Simulation summary

[r2SCAN+rVV10] Rb2PrErTe4 (space group P2/m) (remark: 4f levels left out): E above hull = 7 meV atom⁻¹, mass per unit volume = 5.44 g/cm³, formation energy with SOC = -1.631 eV per atom
[DFT-r2SCAN] ordered Hf0.5Ti1.5CSb (space group P3m1): mean net atomic charge of Hf from Bader analysis = 1.65 e, mean net atomic charge of Ti from Bader analysis = 1.51 e, mean net atomic charge of C from Bader analysis = -2.14 e, mean net atomic charge of Sb from Bader analysis = -0.96 e